Task: estimate the AM05 result for TaNbO<sub>4</sub>F<sub>2</sub> [P4/mmm] (m/n superlattice, m = 1, n = 1) (remark: doubtful).
Answer: hole mass (harmonic mean over directions) 1.756 m_e

Task: estimate the MACE-MPA-0+D3(BJ) (machine-learned potential) result for In<sub>3</sub>GaTe<sub>2</sub>SeS [P3m1] (m/n superlattice, m = 2, n = 2).
Answer: volume 30.4 Å³/atom